compound & space group & system & theory & density of states within about 0.2 eV of the Fermi level [states/eV per atom] \\
\hline
Pt7Zr & Fm-3m, No. 225 & +3% strain applied along the [111] axis & v2-sregTM & 0.972 \\